Calculated properties

MgHf<sub>2</sub>Ir<sub>3</sub>(110) (P4/mmm, no. 123), slab thickness = 6.7 Å by hybrid DFT (HSE06) (remark: doubtful) → DOS within ~0.2 eV of E<sub>F</sub> 0.400 states/eV per atom